Calculated properties

[DFT (r2SCAN)] Li2UW2O10 (P-1), (100) surface: surface energy = 0.34 J/m²
[DFT (r2SCAN)] thortveitite-type Sc2Ge2O7 (C2/m, #12), (110) face: surface energy = 0.97 J/m²
[optB86b-vdW] TaMoTe2S2 (P-3m1, #164), (0001) face: surface energy = 0.20 J/m²
[r2SCAN+rVV10] CsAuC8 (Pmmm, #47), (001) face: surface energy = 0.17 J/m²
[DFT-PBEsol] BaPdPt2 (R-3m, #166), (01-15) face: surface energy = 1.21 J/m²
[r2SCAN+rVV10] Ba3GaN3 (P21/c, #14), (100) face: surface energy = 0.47 J/m²
[DFT-PBEsol] Zr7ReN8 (Fm-3m), (210) surface: surface energy = 2.18 J/m²
[DFT (r2SCAN)] Sc3Zr2Ni5Sn5 (Imm2, #44), (101) face, no spin: surface energy = 1.59 J/m²
[r2SCAN+rVV10] TcHg7GeAs6P6 (R3, #146), (10-14) face (remark: perhaps lowered by a distortion): surface energy = 0.32 J/m²
[DFT (r2SCAN)] NiPd3Si4 (Pm), (11-1) surface, no spin: surface energy = 1.40 J/m²
[DFT (r2SCAN)] Sc2VRe3 (R-3m), (0001) surface: surface energy = 2.43 J/m²
[DFT (r2SCAN)] Mg22SnTe24 (Amm2, #38), (120) face: surface energy = 0.47 J/m²
[DFT (r2SCAN)] RhNbO4 (Pbcn, #60), (130) face: surface energy = 1.51 J/m²
[DFT (r2SCAN)] Fe6Ga2B (P-62m, #189), (10-10) face: surface energy = 1.82 J/m²
[DFT (r2SCAN)] CdRh2S4 (Fd-3m, #227), (311) face (remark: may be polar): surface energy = 1.03 J/m²
[r2SCAN+rVV10] H2SiCO (I212121, #24), (101) face (remark: may be polar): surface energy = 1.62 J/m²
[r2SCAN+rVV10] cubic antiperovskite Ba3SnO, (210) face: surface energy = 0.78 J/m²
[DFT (r2SCAN)] Ti13Nb4O4N15 (P-3m1, #164), (0001) face: surface energy = 0.05 J/m²
[DFT (r2SCAN)] ThCoGa (C2/m, #12), (100) face, no spin: surface energy = 1.04 J/m²
[DFT (r2SCAN)] MoZn4In8Sn3P15O (Pm, #6), (100) face: surface energy = 0.75 J/m²
[DFT (r2SCAN)] HfNi3Cu2 (R3m, #160), (11-23) face, no spin: surface energy = 2.29 J/m²
[DFT (r2SCAN)] V2Re (P-3m1, #164), (01-12) face: surface energy = 3.31 J/m²
[r2SCAN+D4] Pt3Te (I4/mmm, #139), (001) face: surface energy = 0.28 J/m²
[r2SCAN+rVV10] NaWS3 (P-1), (120) surface: surface energy = 0.31 J/m²
[DFT (r2SCAN)] RuIr2Zn9 (P63/mmc, #194), (0001) face: surface energy = 1.10 J/m²
[DFT (r2SCAN)] Sn2SiSe4 (Pnma), (100) surface: surface energy = 0.10 J/m²
[DFT (r2SCAN)] MgIr8Ga7 (Pm-3m, #221), (211) face: surface energy = 1.81 J/m²
[r2SCAN+rVV10] K3TaTe4 (I-43m, #217), (310) face: surface energy = 0.36 J/m²
[r2SCAN+rVV10] CsCdZn3Ga3Al2Te3Se9 (P1, #1), (001) face: surface energy = 0.58 J/m²
[r2SCAN+rVV10] CuI (Pnma, #62), (201) face (remark: perhaps lowered by a distortion): surface energy = 0.27 J/m²
[DFT (r2SCAN)] Co2MnSb (Cmcm, #63), (010) face: surface energy = 0.44 J/m²
[DFT (r2SCAN)] Os2Al3 (I4/mmm), (001) surface: surface energy = 1.53 J/m²